{"compound": "ordered CuGa₀.₅Al₀.₅O₂", "space_group": "P3̄m1", "method": "MACE-MPA-0 (machine-learned potential)", "remark": "without LO-TO splitting", "ω_max(Γ) [cm⁻¹]": 724}
{"compound": "ordered Ga₀.₅Al₀.₅BP₂", "space_group": "Pmm2", "method": "r2SCAN meta-GGA", "remark": "doubtful", "density of states within about 0.2 eV of the Fermi energy [states/eV per atom]": 0.301}
{"compound": "wurtzite SnC", "system": "-0.75% biaxial strain parallel to (0001)", "method": "PW91", "directionally averaged hole effective mass (harmonic mean) [m0]": 0.217}
{"compound": "ordered Sn₀.₂₅Si₀.₂₅Ge₀.₅", "space_group": "P3m1", "system": "ordered P3m1 structure with 33% unlike-atom pairs", "method": "HSE06 hybrid DFT", "remark": "doubtful: it includes the strain energy of another functional's geometry", "energy relative to the P3m1 ordering with 17% unlike pairs [meV per atom]": 1.533}
{"compound": "TaMoCo₄", "space_group": "F4̄3m", "method": "DFT (PBE)", "density of states within about 0.2 eV of the Fermi energy [states/eV per atom]": 1.716}
{"compound": "c-ZrO₂", "method": "PBE+SOC", "calculated band gap [eV]": 3.3, "measured": "band gap = 5.8 eV (cubic fluorite, indirect)"}
{"compound": "Cu2NiSnSe4", "space_group": "I-4", "system": "+1.5% biaxial strain in the (110) plane", "method": "DFT (PBEsol)", "mean atomic volume [Å3/atom]": 22}
{"compound": "Ga₄AsBi₃", "space_group": "Amm2", "system": "at the lattice parameters of Ga₄AsSb₃", "method": "SevenNet-l3i5 (machine-learned potential)", "remark": "without LO-TO splitting", "ω_max(Γ) [cm⁻¹]": 228}
{"compound": "LiAlPF", "space_group": "P6₃mc", "method": "PET-MAD-S 1.6 (machine-learned potential)", "E_f [eV per atom]": -1.4}
{"compound": "Ti₄MoN₅", "space_group": "R3̄m", "method": "r2SCAN meta-GGA", "remark": "doubtful", "density of states within about 0.2 eV of the Fermi energy [states/eV per atom]": 0.401}
{"compound": "LuYAl₂O₆", "space_group": "P4/mmm", "system": "P = 4 GPa", "method": "r2SCAN meta-GGA", "mean atomic volume [Å3/atom]": 10}
{"compound": "GeSiCSn", "space_group": "Pmn2₁", "method": "DFT (PBEsol)", "mean atomic volume [Å3/atom]": 18}
{"compound": "MgSc₂N₂F₂", "space_group": "F4̄3m", "method": "r2SCAN meta-GGA", "D_calc [g cm⁻³]": 3.260, "avg. NN distance r_NN [Å]": 2.051, "a [Å]": 9.023, "⟨d_NN⟩ (Sc site, 3-fold coordination) [Å]": 2.057}
{"compound": "ordered Nb₀.₂₅Ta₀.₇₅P", "space_group": "Pm", "system": "uniaxial [100] strain of -1.2%", "method": "DFT (PBE)", "density of states within about 0.2 eV of the Fermi energy [states/eV per atom]": 0.372, "elastic strain energy [meV per atom]": 1.101, "σ (uniaxial, tension positive) [GPa]": -1.846}
{"compound": "IrPd2NiGe2", "space_group": "P-4m2", "system": "+1.2% uniaxial strain along [100]", "method": "MACE-MPA-0 (machine-learned potential)", "elastic strain energy [meV per atom]": 0.375, "σ (uniaxial, tension positive) [GPa]": 0.687}
{"compound": "Al4Hf3C6", "space_group": "R-3m", "system": "-0.75% biaxial strain in the (0001) plane", "method": "r2SCAN meta-GGA", "remark": "doubtful: the k-mesh, or the interpolation on it, may be too coarse", "density of states within about 0.4 eV of the Fermi energy [states/eV per atom]": 0.128}
{"compound": "Mo₆PbS₈ Chevrel phase", "method": "DFT (PBE)", "remark": "doubtful", "density of states within about 0.4 eV of the Fermi energy [states/eV per atom]": 0.495}
{"compound": "ordered In₀.₅Al₀.₅P₀.₅As₀.₅", "space_group": "Pmm2", "system": "+1.2% biaxial strain parallel to (001)", "method": "DFT (PBE)", "elastic strain energy [meV per atom]": 2.083, "mean in-plane stress σ_∥ (positive = tensile) [GPa]": 1.103}
{"compound": "InSb-I", "method": "DFT (PBEsol)", "hardness (Vickers, empirical estimate) [GPa]": 3.037, "longitudinal sound velocity v_l (polycrystalline) [km/s]": 3.502, "polycrystalline transverse sound velocity [km/s]": 1.884, "Θ_D (elastic) [K]": 192.1, "measured": "microindentation hardness = 225 kgf/mm², longitudinal speed of sound = 3.4 km/s, transverse speed of sound = 1.91 km/s (293 K), Debye temperature = 200 K (zincblende, 0 K)"}
{"compound": "Ta₄Co₆RhCu", "space_group": "Cm", "system": "-1.6% biaxial strain parallel to (100)", "method": "SevenNet-l3i5 (machine-learned potential)", "elastic strain energy [meV per atom]": 6.051, "mean in-plane stress σ_∥ (positive = tensile) [GPa]": -4.630}
{"compound": "AlB5As6", "space_group": "Amm2", "method": "HSE06@PBE", "calculated band gap [eV]": 0.8}
{"compound": "CdSnO₃", "space_group": "R3m", "method": "MACE-MPA-0 (machine-learned potential)", "remark": "without LO-TO splitting", "ω_max(Γ) [cm⁻¹]": 524}
{"compound": "Hg₃SeTe₂", "space_group": "P3m1", "system": "at the lattice parameters of Cd₃SeTe₂", "method": "B3PW91", "calculated band gap [eV]": 0.0}
{"compound": "PtAu3", "space_group": "Pm-3m", "system": "on the lattice of Ru3Pt", "method": "DFT (PBE)", "elastic constant C12 [GPa]": 457.9}